low-density a-InGaZnO4 (ρ = 5.53 g/cm³), O atom (neighbours Ga at 1.88 Å (which has 4 O), In at 2.12 Å (5 O), In at 2.18 Å (5 O); 2.89 Å from the defect) at an O vacancy (charge +2; the missing O was bonded to 3 In; nearest metals In at 2.3 Å, In at 2.4 Å, In at 3.0 Å, Ga at 3.5 Å and In at 3.6 Å)
functional: HSE06 on r2SCAN geometries
remark: such values missed their lab check; a learned potential made the glass; includes a lasting rearrangement of the glass; the sign means little, as η is near 1
C_Q(¹⁷O): 4.31 MHz
asymmetry parameter of the nuclear quadrupole interaction: 0.97

amorphous In-Ga-Zn oxide (In:Ga:Zn = 1:3:2), O atom (bonded to 1 In, 1 Ga and 1 Zn; 3.40 Å from the defect) at an O vacancy holding one H (charge +1; as H on metal; the missing O was bonded to 2 In, 1 Ga and 1 Zn; nearest metals Ga at 1.7 Å, In at 2.1 Å, In at 2.6 Å, Zn at 2.6 Å and Ga at 3.7 Å)
functional: HSE06 on r2SCAN geometries
remark: such values missed their lab check; a learned potential made the glass
C_Q(¹⁷O): 5.14 MHz

amorphous In-Ga-Zn oxide (In:Ga:Zn = 4:1:1), O atom (bonded to 4 In; 3.30 Å from the defect) at interstitial H (charge +1; as a hydroxyl; nearest metals In at 2.6 Å, In at 2.6 Å, In at 2.7 Å, In at 3.2 Å and In at 3.5 Å)
functional: r²SCAN
remark: such values missed their lab check; a learned potential made the glass; the structure isn't a minimum in HSE06
C_Q(¹⁷O): -1.55 MHz
asymmetry parameter of the nuclear quadrupole interaction: 0.63

non-crystalline In–Ga–Zn oxide with [In]:[Ga]:[Zn] = 1:1:2, O atom (bonded to 1 In and 2 Ga; 2.51 Å from the defect) at an O vacancy (charge 0; the missing O was bonded to 1 Ga and 2 Zn; nearest metals Ga at 1.5 Å, Zn at 1.6 Å, Zn at 1.7 Å, Zn at 3.2 Å and Ga at 3.3 Å)
functional: HSE06 on r2SCAN geometries
remark: such values missed their lab check; a learned potential made the glass
C_Q(¹⁷O): 5.07 MHz

amorphous In2O3, O atom (bonded to 3 In at 2.04 to 2.07 Å), defect-free, quenched sample 3
functional: r²SCAN
remark: such values missed their lab check; a learned potential made the glass
C_Q(¹⁷O): 4.53 MHz
asymmetry parameter of the nuclear quadrupole interaction: 0.55

amorphous In-Ga-Zn oxide (In:Ga:Zn = 2:2:1), O atom (bonded to 2 In and 1 Ga; 3.56 Å from the defect) at interstitial H (charge -1; as H on metal; nearest metals In at 1.7 Å, In at 3.1 Å, In at 3.2 Å, Ga at 3.4 Å and Ga at 3.5 Å)
functional: LAK on r2SCAN geometries
remark: such values missed their lab check; a learned potential made the glass; usually not the lowest form at this charge; includes a lasting rearrangement of the glass
C_Q(¹⁷O): 4.60 MHz